compound; case; method; remark; molecular adsorption energy (negative if bound) [eV]
β-Si3N4(0001) with 6.0 OH and 6.0 NH per nm², carrying the product of O-H* + Ru(PhEt)(Et-chd) → O-Ru(PhEt)(Et-chd·H)*; H2 adsorbed, 1.50 nm² cell; HSE06-D3(BJ)//r2SCAN+rVV10; "not checked against measurements; the slab has a lower form"; -0.11
pristine W(110); "dimethylbis(methylcyclopentadienyl)hafnium adsorbed on a full inhibitor layer of acetylacetone (enol) (bound by Hacac → C5H7O2* + ½ H2; 2.7 per nm²), surface cell area 1.48 nm²"; optB88-vdW//r2SCAN+rVV10; not checked against measurements; -0.85
pristine Cu(111); "Co(CO)3(NO) adsorbed on a full inhibitor layer of aniline (bound by aniline → C6H6N* + ½ H2; 5.4 per nm²), less one molecule per cell,, surface cell area 1.48 nm²"; rev-vdW-DF2//r2SCAN+rVV10; not checked against measurements; -0.24
Mo(110), with half a layer of O in threefold hollows (2×1); bis(ethylcyclopentadienyl)ruthenium adsorbed, 1.12 nm² cell; RPBE//r2SCAN+rVV10; not checked against measurements; 0.53
bare TiN(100); "Co(CO)3(NO) adsorbed on a full inhibitor layer of aniline (bound by aniline → C6H6N* + ½ H2; 4.5 per nm²), 1.78 nm² cell"; rev-vdW-DF2//r2SCAN+rVV10; not checked against measurements; -0.24
pristine Ru(0001); "tris(acetylacetonato)iridium adsorbed on a full inhibitor layer of (dimethylamino)trimethylsilane (bound by SiMe3(NMe2) → SiC5H14N* + ½ H2; 1.9 per nm²), less one molecule per cell,, surface cell area 1.57 nm²"; rev-vdW-DF2//r2SCAN+rVV10; not checked against measurements; -0.81
a-HfO2 (6.7 OH/nm²) bearing O-WF5* from O-H* + WF6 → O-WF5* + HF; H2 adsorbed, surface cell area 1.19 nm²; r2SCAN+rVV10; "not checked against measurements; one patch of a glass that a learned potential made; the precursor's own reaction is doubtful"; -0.14
a-Al2O3 (F coverage: 7.2 nm⁻²); (1-ethyl-1,4-cyclohexadiene)(ethylbenzene)ruthenium adsorbed, surface cell area 1.11 nm²; optB88-vdW//r2SCAN+rVV10; "not checked against measurements; one patch of a glass that a learned potential made; the slab has a lower form"; -1.65
Si(110), with one H on each top Si atom; HfCl4 adsorbed, 1.25 nm² cell; r2SCAN+rVV10; not checked against measurements; -0.37
amorphous SiO2 with 4.1 OH per nm²; "tris(cyclopentadienyl)lanthanum adsorbed on a full inhibitor layer of (dimethylamino)trimethylsilane (bound by SiMe3(NMe2) + H* → SiC3H9* + C2H7N; 2.8 per nm²), 1.45 nm² cell"; ωB97M-V//r2SCAN+rVV10; "not checked against measurements; one patch of a glass that a learned potential made; the slab has a lower form"; -0.99
amorphous MoO3 slab with a surface OH density of 4.1 per nm², modeling the native oxide on molybdenum; "tetrakis(dimethylamido)hafnium adsorbed on a full inhibitor layer of pyridine (bound by pyridine → C5H4N* + H*; 2.0 per nm²), surface cell area 1.46 nm²"; optB88-vdW//r2SCAN+rVV10; "not checked against measurements; one patch of a glass that a learned potential made"; -1.32
hydroxylated monoclinic ZrO2(-111), with 4.5 bridging OH per nm², carrying the product of O-H* + MoO2(acac)2 → O-MoO2(acac)* + Hacac; H2 adsorbed, 1.33 nm² cell; rev-vdW-DF2//r2SCAN+rVV10; not checked against measurements; -0.14
hydroxylated rutile SnO2(110), with 4.7 terminal OH and 4.7 bridging OH per nm²; "MoO2Cl2 adsorbed on a full inhibitor layer of (dimethylamino)trimethylsilane (bound by SiMe3(NMe2) + H* → SiC3H9* + C2H7N; 2.3 per nm²), less one molecule per cell,, 1.29 nm² cell"; HSE06-D3(BJ)//r2SCAN+rVV10; "not checked against measurements; sensitive to the slab's thickness"; -1.13
bare tetragonal W2N(001), β-Mo2N-type; bis(ethylcyclopentadienyl)ruthenium adsorbed, surface cell area 1.46 nm²; rev-vdW-DF2//r2SCAN+rVV10; "not checked against measurements; crowded by its periodic images; its electronic state is in doubt; the adsorbed molecule has a nearly broken bond; the slab has a lower form"; -3.61